Calculated properties

Crystal; Space group; System; Theory; Remark; Result
tetragonal HgPd₂Sc₃; P4/mmm; -; DFT-PBEsol; -; bulk modulus 107 GPa
monoclinic CdSr₂GeN; P2₁/m; -1% equibiaxial strain in (001); r2SCAN+D3(BJ); -; average volume per atom 24.2 Å3/atom
rhombohedral GaBP₂; R3m; -; PET-OMat-S (machine-learned potential); without LO-TO splitting; highest optical phonon frequency at Γ 747 1/cm
monoclinic V₃SrO₈; P2₁/m; -; DFT-PBEsol; -; formation energy -2.59 eV atom⁻¹